Calculations on Rb8O5 in C2/m with HSE06 hybrid DFT yield a calculated band gap of 0.00 eV.